Calculated properties

a free-standing (111) film of 6 cation layers cut from polar orthorhombic (Pca21) ZrO2, polar axis c, with 1 × (OH⁻ added on the positive face and H⁺ added on the negative face), doped with 1 Al for Zr and 1 interstitial H per 46 Å² cell, dopants in the outermost cation layer at the polarization's positive face / r2SCAN+rVV10 (remark: not checked against measurements; sensitive to the arrangement of H) / change in vacuum-level offset upon doping (positive-polarization face minus negative-polarization face): 0.27 eV